First-principles data

At the r²SCAN level, diffusion of W atoms along the Σ5 (310) symmetric tilt grain boundary ([001] tilt axis) in bcc Mo (remark: this method missed its lab check) shows an E<sub>seg</sub> relative to the most stable bulk Mo site (negative = bound) of 0.00 eV.